DFT results

ZnGaInO4 (No. 10), N at the O position, Ga and Zn ordered in rows, charge +1, spin 1, on the O site with 2 Ga and 2 Zn at a mean 1.99 Å, about Cs symmetry, nucleus: Ga with 4 O at 1.84 to 1.88 Å, 2.67 Å from the atom with the most spin
functional: HSE06
remark: this charge is never the stable one; the isotropic part lacks core polarization
isotropic hyperfine parameter a(⁶⁹Ga): -29.0 MHz
dipolar hyperfine coupling T(⁶⁹Ga) (A∥ = A_iso + 2T): 0.63 MHz

GaN, Li at the Ga position, charge 0, spin 1, about Cs symmetry, nucleus: Ga with 4 N at 1.94 to 1.95 Å, 3.54 Å from the atom with the most spin
functional: DD-PBE0 on HSE06 geometries
remark: the isotropic part lacks core polarization
isotropic hyperfine parameter a(⁶⁹Ga): -6.58 MHz
dipolar hyperfine coupling T(⁶⁹Ga) (A∥ = A_iso + 2T): 0.25 MHz

β-Ga2O3 (C2/m), interstitial C, charge +3, spin 1/2, about Cs symmetry, nucleus: Ga with 4 O at 1.79 to 1.97 Å, 2.4 Å from the atom with the most spin, mean of 2 alike
functional: HSE06
remark: this charge is never the stable one; the isotropic part lacks core polarization
isotropic hyperfine parameter a(⁶⁹Ga): -46.7 MHz
dipolar hyperfine coupling T(⁶⁹Ga) (A∥ = A_iso + 2T): 3.90 MHz

GaAs, C interstitial, charge 0, spin 1, about Cs symmetry, nucleus: Ga with 1 C at 1.97 Å and 3 As at 2.43 to 2.54 Å, 1.97 Å from the atom with the most spin, the lower in isotropic coupling's size of 2 such
functional: r²SCAN on HSE06 geometries
remark: the isotropic part lacks core polarization; in a test radical the isotropic part was over 25% off the all-electron value
isotropic hyperfine parameter a(⁶⁹Ga): 88.0 MHz
dipolar hyperfine coupling T(⁶⁹Ga) (A∥ = A_iso + 2T): 3.62 MHz